Relaxed structures from a DFT study of the ligand transfer F* + HI → I* + HF, which hands I to the added Al atom (originally bonded to 5 F) on α-AlF3(01-12) with one added AlF3 unit

They can include metastable forms and reference structures, such as a clean host or a free molecule. Learned potentials proposed many of the starting structures, and made any amorphous part.

A slab (Al49F147HI), relaxed in r2SCAN+rVV10 with the first 56 atoms held:
198
Lattice="13.872 0 0 0.5614 13.8607 0 0 0 27.5" pbc="T T F"
F 6.68 0.451 6
F 13.616 0.451 6.001
F 3.353 3.916 6
F 10.285 3.914 6.001
F 6.958 7.379 6.001
F 13.898 7.383 6
F 3.633 10.847 6
F 10.57 10.849 6
F 1.965 0.369 7.363
F 8.901 0.369 7.363
F 3.991 1.794 7.396
F 10.927 1.794 7.397
F 5.574 3.834 7.363
F 12.509 3.834 7.362
F 0.663 5.26 7.395
F 7.6 5.259 7.396
F 2.246 7.3 7.363
F 9.181 7.299 7.362
F 4.272 8.725 7.396
F 11.207 8.725 7.395
F 5.854 10.765 7.363
F 12.791 10.765 7.363
F 0.944 12.19 7.396
F 7.88 12.19 7.396
Al 0.153 0.141 7.579
Al 7.089 0.141 7.579
Al 3.762 3.606 7.579
Al 10.697 3.606 7.58
Al 0.434 7.072 7.579
Al 7.37 7.071 7.579
Al 4.042 10.536 7.579
Al 10.978 10.537 7.579
Al 3.605 0.18 7.966
Al 10.541 0.18 7.967
Al 0.277 3.646 7.966
Al 7.214 3.645 7.967
Al 3.886 7.111 7.966
Al 10.822 7.111 7.965
Al 0.559 10.576 7.966
Al 7.494 10.576 7.966
F 6.93 1.913 8.076
F 13.866 1.913 8.076
F 2.002 3.298 8.083
F 8.938 3.297 8.086
F 3.603 5.378 8.076
F 10.539 5.378 8.075
F 5.611 6.763 8.085
F 12.546 6.763 8.082
F 7.211 8.843 8.075
F 14.147 8.843 8.077
F 2.283 10.227 8.084
F 9.219 10.228 8.083
F 3.883 12.308 8.076
F 10.819 12.308 8.077
F 5.891 13.693 8.084
F 12.827 13.693 8.084
F 11.029 3.353 9.422
F 7.745 6.804 9.425
F 4.422 10.248 9.416
F 11.349 10.277 9.431
F 8.041 13.734 9.424
F 1.08 13.771 9.449
F 4.102 3.344 9.453
F 0.794 6.858 9.45
F 3.293 0.62 9.603
F 10.247 0.603 9.624
F 13.874 4.049 9.599
F 6.947 4.063 9.625
F 3.564 7.533 9.61
F 10.522 7.539 9.617
F 14.115 10.938 9.625
F 7.178 10.995 9.617
F 5.474 0.59 10.848
F 4.564 12.383 10.836
F 12.403 0.618 10.94
F 7.646 2.01 10.909
F 4.282 5.463 10.878
F 11.199 5.493 10.897
F 5.727 7.519 10.866
F 7.868 8.943 10.898
F 2.408 10.967 10.873
F 9.335 11.001 10.886
F 11.496 12.417 10.895
F 0.688 2.009 11.014
F 2.13 4.045 11.04
F 9.07 4.093 10.98
F 12.669 7.58 10.963
F 0.95 8.929 11.022
Al 7.222 0.274 11.143
Al 7.474 7.199 11.14
Al 4.154 10.652 11.128
Al 0.283 0.256 11.21
Al 3.904 3.722 11.205
Al 10.811 3.744 11.153
Al 0.544 7.2 11.22
Al 11.092 10.682 11.151
Al 3.758 0.255 11.303
Al 0.374 3.756 11.316
Al 4.013 7.187 11.328
Al 10.687 0.288 11.369
Al 7.356 3.736 11.381
Al 10.948 7.227 11.358
Al 0.688 10.669 11.373
Al 7.625 10.674 11.354
F 12.504 3.363 11.482
F 13.961 5.514 11.492
F 3.515 2.003 11.644
F 10.395 2.048 11.63
F 5.632 3.356 11.566
F 7.08 5.502 11.626
F 2.279 6.843 11.608
F 9.187 6.891 11.608
F 3.777 8.953 11.616
F 10.673 8.99 11.617
F 5.87 10.347 11.616
F 12.8 10.348 11.637
F 7.378 12.437 11.621
F 14.297 12.411 11.559
F 2.586 13.765 11.584
F 9.491 13.802 11.622
F 6.89 0.733 12.891
F 3.822 4.196 12.939
F 10.687 4.205 12.935
F 7.139 7.652 12.884
F 3.845 11.108 12.879
F 10.768 11.156 12.889
F 0.03 0.514 12.968
F 0.325 7.438 13.026
F 4.787 13.739 12.991
F 11.065 0.01 13.091
F 7.691 3.486 13.126
F 0.416 3.742 13.057
F 4.413 6.936 13.056
F 11.297 6.968 13.077
F 7.996 10.398 13.084
F 1.1 10.506 13.093
F 2.202 0.643 14.239
F 4.356 2.037 14.291
F 9.054 0.634 14.415
F 11.232 2.168 14.392
F 9.284 7.611 14.381
F 11.462 9.114 14.433
F 5.973 11.004 14.43
F 12.92 11.114 14.437
F 8.13 12.532 14.431
Al 7.319 0.41 14.535
F 2.239 3.344 14.483
F 7.855 5.606 14.485
Al 7.559 7.337 14.529
F 2.401 7.55 14.485
F 4.52 9.032 14.494
Al 4.234 10.785 14.528
Al 11.182 10.849 14.54
Al 10.918 3.887 14.623
F 5.725 4.069 14.632
F 1.299 12.522 14.603
Al 3.918 0.343 14.72
Al 0.44 0.396 14.734
F 13.883 2.109 14.727
Al 3.978 3.77 14.689
Al 0.536 3.774 14.849
F 0.899 5.509 14.772
Al 0.637 7.308 14.804
Al 4.142 7.253 14.841
Al 10.844 0.416 14.918
Al 11.033 7.364 14.898
Al 0.804 10.806 14.942
Al 7.752 10.779 14.92
Al 7.487 3.845 14.996
F 0.43 9.048 14.971
F 5.668 0.066 15.125
F 9.288 3.515 15.11
F 12.629 4.139 15.083
F 3.751 5.507 15.101
F 10.669 5.565 15.102
F 5.92 6.99 15.104
F 12.787 7.001 15.09
F 7.412 8.977 15.149
F 2.636 10.454 15.149
F 9.546 10.496 15.108
F 4.127 12.462 15.122
F 12.607 0.056 15.152
F 7.181 2.029 15.19
F 11.026 12.483 15.168
F 1.086 0.822 16.409
F 3.509 0.86 16.374
F 3.611 3.279 16.407
F 10.514 0.902 16.478
F 1.05 3.392 16.548
F 3.945 7.636 16.545
F 10.718 7.767 16.485
F 7.438 11.193 16.5
F 7.325 4.249 16.6
F 0.514 11.067 16.559
Al 2.298 2.096 16.967
H 2.804 7.45 17.081
I 1.093 7.191 17.55
F 2.346 2.063 18.594

A slab (Al49F147HI), relaxed in r2SCAN+rVV10 with the first 56 atoms held:
198
Lattice="13.872 0 0 0.5614 13.8607 0 0 0 27.5" pbc="T T F"
F 6.68 0.451 6
F 13.616 0.451 6.001
F 3.353 3.916 6
F 10.285 3.914 6.001
F 6.958 7.379 6.001
F 13.898 7.383 6
F 3.633 10.847 6
F 10.57 10.849 6
F 1.965 0.369 7.363
F 8.901 0.369 7.363
F 3.991 1.794 7.396
F 10.927 1.794 7.397
F 5.574 3.834 7.363
F 12.509 3.834 7.362
F 0.663 5.26 7.395
F 7.6 5.259 7.396
F 2.246 7.3 7.363
F 9.181 7.299 7.362
F 4.272 8.725 7.396
F 11.207 8.725 7.395
F 5.854 10.765 7.363
F 12.791 10.765 7.363
F 0.944 12.19 7.396
F 7.88 12.19 7.396
Al 0.153 0.141 7.579
Al 7.089 0.141 7.579
Al 3.762 3.606 7.579
Al 10.697 3.606 7.58
Al 0.434 7.072 7.579
Al 7.37 7.071 7.579
Al 4.042 10.536 7.579
Al 10.978 10.537 7.579
Al 3.605 0.18 7.966
Al 10.541 0.18 7.967
Al 0.277 3.646 7.966
Al 7.214 3.645 7.967
Al 3.886 7.111 7.966
Al 10.822 7.111 7.965
Al 0.559 10.576 7.966
Al 7.494 10.576 7.966
F 6.93 1.913 8.076
F 13.866 1.913 8.076
F 2.002 3.298 8.083
F 8.938 3.297 8.086
F 3.603 5.378 8.076
F 10.539 5.378 8.075
F 5.611 6.763 8.085
F 12.546 6.763 8.082
F 7.211 8.843 8.075
F 14.147 8.843 8.077
F 2.283 10.227 8.084
F 9.219 10.228 8.083
F 3.883 12.308 8.076
F 10.819 12.308 8.077
F 5.891 13.693 8.084
F 12.827 13.693 8.084
F 11.039 3.352 9.424
F 0.812 6.845 9.406
F 7.74 6.803 9.424
F 4.416 10.249 9.416
F 11.35 10.273 9.43
F 4.09 3.349 9.458
F 8.03 13.749 9.452
F 1.084 13.782 9.456
F 3.306 0.626 9.603
F 10.254 0.604 9.622
F 6.952 4.049 9.628
F 13.885 4.018 9.61
F 3.56 7.529 9.612
F 10.495 7.542 9.61
F 7.18 10.99 9.618
F 14.116 10.952 9.624
F 4.564 12.384 10.824
F 5.485 0.593 10.895
F 12.412 0.616 10.93
F 4.261 5.466 10.88
F 11.198 5.495 10.888
F 5.718 7.518 10.871
F 12.651 7.592 10.883
F 7.866 8.935 10.893
F 2.402 10.968 10.888
F 9.338 10.992 10.894
F 11.512 12.41 10.885
F 7.653 2.004 10.962
F 9.073 4.09 10.974
F 0.945 8.936 10.966
F 0.686 2.025 11.088
F 2.121 4.058 11.083
Al 0.529 7.215 11.128
Al 7.466 7.196 11.14
Al 4.155 10.655 11.129
Al 11.093 10.681 11.149
Al 0.286 0.255 11.216
Al 7.232 0.265 11.204
Al 3.905 3.723 11.213
Al 10.81 3.743 11.152
Al 3.763 0.257 11.301
Al 0.369 3.778 11.348
Al 4.002 7.189 11.342
Al 10.939 7.228 11.341
Al 10.696 0.283 11.363
Al 7.358 3.735 11.388
F 13.937 5.544 11.434
Al 0.687 10.665 11.378
Al 7.624 10.664 11.354
F 12.507 3.374 11.51
F 3.508 2.006 11.641
F 10.407 2.045 11.63
F 5.633 3.357 11.563
F 7.076 5.502 11.615
F 2.243 6.862 11.595
F 9.185 6.888 11.609
F 3.763 8.957 11.611
F 10.677 8.988 11.619
F 5.868 10.34 11.616
F 12.802 10.337 11.636
F 7.38 12.416 11.631
F 14.305 12.401 11.58
F 2.585 13.767 11.575
F 9.515 13.78 11.62
F 3.843 4.191 12.945
F 10.683 4.22 12.93
F 14.088 7.493 12.926
F 7.134 7.638 12.887
F 3.843 11.128 12.871
F 10.788 11.161 12.893
F 0.021 0.497 12.967
F 6.959 0.667 12.967
F 4.764 13.736 12.982
F 7.699 3.54 13.133
F 0.375 3.929 13.111
F 4.386 6.921 13.058
F 11.323 6.969 13.06
F 1.065 10.421 13.116
F 7.997 10.351 13.08
F 11.657 13.857 13.078
F 2.195 0.648 14.233
F 4.323 2.048 14.301
F 11.259 2.176 14.34
F 2.326 7.49 14.349
F 9.102 0.631 14.416
F 9.272 7.599 14.351
F 4.497 9.037 14.382
F 11.45 9.103 14.407
F 8.143 12.474 14.385
F 2.219 3.425 14.483
Al 7.534 7.336 14.54
Al 4.233 10.772 14.516
Al 11.188 10.845 14.545
F 5.975 10.991 14.455
F 12.938 11.04 14.486
Al 10.924 3.883 14.614
F 7.851 5.611 14.566
Al 0.601 7.32 14.604
F 1.291 12.505 14.584
Al 3.912 0.337 14.707
Al 0.449 0.394 14.721
Al 7.363 0.357 14.684
F 13.925 2.13 14.676
Al 3.976 3.786 14.7
F 5.721 4.089 14.676
Al 10.867 0.429 14.893
Al 0.529 3.803 14.9
Al 4.092 7.276 14.878
Al 11.014 7.367 14.877
Al 7.758 10.763 14.899
Al 7.485 3.838 15.005
F 0.861 5.59 15.023
Al 0.83 10.786 14.979
F 5.631 0.032 15.072
F 12.625 0.066 15.143
F 7.163 2.056 15.114
F 9.306 3.51 15.117
F 12.621 4.127 15.142
F 3.73 5.506 15.102
F 10.691 5.571 15.08
F 5.897 7.011 15.103
F 12.808 7.05 15.106
F 2.635 10.445 15.143
F 9.56 10.493 15.122
F 4.106 12.451 15.107
F 0.514 8.967 15.157
F 7.428 8.975 15.168
F 11.066 12.485 15.173
F 1.074 0.817 16.4
F 3.503 0.833 16.374
F 3.589 3.257 16.412
F 3.758 7.731 16.447
F 10.617 0.97 16.459
F 10.696 7.768 16.463
F 7.46 11.184 16.499
F 1.041 3.368 16.576
F 7.368 4.145 16.641
F 0.533 11.098 16.584
Al 2.301 2.066 16.975
I 8.318 13.735 17.496
H 8.366 1.358 17.744
F 2.343 2.019 18.602

A slab (Al49F146I), relaxed in r2SCAN+rVV10 with the first 56 atoms held:
196
Lattice="13.872 0 0 0.5614 13.8607 0 0 0 27.5" pbc="T T F"
F 6.68 0.451 6
F 13.616 0.451 6.001
F 3.353 3.916 6
F 10.285 3.914 6.001
F 6.958 7.379 6.001
F 13.898 7.383 6
F 3.633 10.847 6
F 10.57 10.849 6
F 1.965 0.369 7.363
F 8.901 0.369 7.363
F 3.991 1.794 7.396
F 10.927 1.794 7.397
F 5.574 3.834 7.363
F 12.509 3.834 7.362
F 0.663 5.26 7.395
F 7.6 5.259 7.396
F 2.246 7.3 7.363
F 9.181 7.299 7.362
F 4.272 8.725 7.396
F 11.207 8.725 7.395
F 5.854 10.765 7.363
F 12.791 10.765 7.363
F 0.944 12.19 7.396
F 7.88 12.19 7.396
Al 0.153 0.141 7.579
Al 7.089 0.141 7.579
Al 3.762 3.606 7.579
Al 10.697 3.606 7.58
Al 0.434 7.072 7.579
Al 7.37 7.071 7.579
Al 4.042 10.536 7.579
Al 10.978 10.537 7.579
Al 3.605 0.18 7.966
Al 10.541 0.18 7.967
Al 0.277 3.646 7.966
Al 7.214 3.645 7.967
Al 3.886 7.111 7.966
Al 10.822 7.111 7.965
Al 0.559 10.576 7.966
Al 7.494 10.576 7.966
F 6.93 1.913 8.076
F 13.866 1.913 8.076
F 2.002 3.298 8.083
F 8.938 3.297 8.086
F 3.603 5.378 8.076
F 10.539 5.378 8.075
F 5.611 6.763 8.085
F 12.546 6.763 8.082
F 7.211 8.843 8.075
F 14.147 8.843 8.077
F 2.283 10.227 8.084
F 9.219 10.228 8.083
F 3.883 12.308 8.076
F 10.819 12.308 8.077
F 5.891 13.693 8.084
F 12.827 13.693 8.084
F 11.034 3.354 9.427
F 0.812 6.845 9.406
F 7.741 6.805 9.428
F 4.417 10.25 9.419
F 11.349 10.276 9.431
F 8.043 13.734 9.424
F 4.088 3.347 9.457
F 1.082 13.784 9.461
F 3.294 0.619 9.603
F 10.252 0.602 9.625
F 13.891 4.013 9.612
F 6.957 4.062 9.626
F 3.562 7.527 9.613
F 10.498 7.538 9.612
F 14.119 10.95 9.625
F 7.182 10.992 9.619
F 5.478 0.589 10.847
F 4.564 12.383 10.831
F 12.409 0.613 10.94
F 7.655 2.007 10.911
F 4.263 5.462 10.879
F 11.199 5.492 10.896
F 5.721 7.515 10.871
F 12.653 7.59 10.887
F 7.867 8.941 10.902
F 2.404 10.965 10.892
F 9.338 10.999 10.895
F 11.503 12.414 10.894
F 9.075 4.09 10.991
F 0.947 8.933 10.968
Al 7.225 0.273 11.144
F 0.689 2.02 11.098
F 2.124 4.052 11.091
Al 0.531 7.212 11.13
Al 7.467 7.197 11.147
Al 4.155 10.652 11.134
Al 0.285 0.252 11.223
Al 3.907 3.72 11.214
Al 10.813 3.742 11.159
Al 11.093 10.68 11.151
Al 3.762 0.253 11.303
Al 4.006 7.185 11.344
Al 10.94 7.227 11.346
Al 10.692 0.285 11.37
Al 7.359 3.733 11.387
Al 0.371 3.774 11.352
F 13.94 5.54 11.431
Al 0.688 10.662 11.381
Al 7.625 10.672 11.36
F 12.509 3.366 11.503
F 3.515 2.001 11.642
F 10.404 2.045 11.633
F 5.637 3.346 11.551
F 7.079 5.498 11.627
F 2.246 6.858 11.594
F 9.186 6.888 11.611
F 3.768 8.955 11.613
F 10.675 8.987 11.617
F 5.871 10.346 11.618
F 12.802 10.336 11.633
F 7.38 12.436 11.621
F 14.305 12.398 11.58
F 2.587 13.764 11.587
F 9.497 13.798 11.62
F 6.896 0.732 12.891
F 3.859 4.184 12.944
F 10.7 4.204 12.942
F 14.092 7.486 12.928
F 7.136 7.647 12.888
F 3.846 11.126 12.877
F 10.792 11.155 12.893
F 13.888 0.485 12.976
F 4.792 13.741 12.989
F 11.075 0.007 13.089
F 7.684 3.485 13.133
F 0.364 3.931 13.113
F 4.394 6.919 13.058
F 11.32 6.965 13.064
F 1.065 10.42 13.118
F 8.002 10.397 13.088
F 2.199 0.628 14.238
F 4.322 2.035 14.301
F 2.333 7.477 14.343
F 9.062 0.623 14.406
F 11.241 2.165 14.39
F 9.274 7.588 14.37
F 4.503 9.034 14.388
F 11.447 9.095 14.406
F 5.981 10.997 14.442
F 8.135 12.528 14.429
Al 7.324 0.404 14.536
F 2.22 3.43 14.468
F 7.839 5.6 14.505
Al 7.535 7.333 14.541
Al 4.242 10.768 14.522
Al 11.187 10.835 14.547
F 12.937 11.029 14.492
Al 10.924 3.88 14.633
Al 0.608 7.312 14.606
F 1.278 12.501 14.598
Al 3.916 0.333 14.723
Al 0.444 0.39 14.732
F 13.929 2.125 14.672
Al 3.974 3.776 14.703
F 5.725 4.044 14.673
Al 10.848 0.414 14.916
Al 0.534 3.797 14.902
Al 4.097 7.27 14.882
Al 11.018 7.363 14.887
Al 7.755 10.776 14.929
Al 7.488 3.839 15.016
F 0.866 5.584 15.027
Al 0.831 10.778 14.987
F 5.669 0.069 15.119
F 9.296 3.518 15.111
F 12.624 4.12 15.149
F 3.747 5.497 15.101
F 10.695 5.568 15.091
F 5.902 7.005 15.11
F 12.813 7.044 15.103
F 2.641 10.452 15.146
F 9.555 10.496 15.114
F 4.131 12.452 15.113
F 12.613 0.077 15.162
F 7.199 2.019 15.198
F 0.525 8.959 15.156
F 7.427 8.978 15.157
F 11.057 12.475 15.159
F 1.075 0.814 16.405
F 3.503 0.827 16.383
F 3.582 3.245 16.408
F 3.75 7.724 16.446
F 10.507 0.897 16.474
F 10.715 7.77 16.472
F 7.456 11.208 16.506
F 1.046 3.36 16.574
F 7.356 4.226 16.625
F 0.534 11.077 16.593
Al 2.302 2.056 17.033
I 2.364 1.989 19.474
